DFT results

* In4GaAs5 (R3m), (11-20) surface, 4.2 Å film: r2SCAN ionization energy 5.35 eV